With r2SCAN, we obtain for a H interstitial in PaOsSi3 (I4mm, #107) a binding energy Eb of one inserted H atom of -0.62 eV, a volume occupied by a single inserted H atom of 2.7 Å3 and a change in the cell's net magnetic moment due to a single hydrogen interstitial of 0.10 μ_B.
Calculations on interstitial H in D023-ZrGa3 (I4/mmm) with PBE yield a binding energy Eb of one inserted H atom of -0.66 eV, a volume occupied by a single inserted H atom of 3.9 Å3 and a change in the cell's net magnetic moment due to a single hydrogen interstitial of 0.00 μ_B.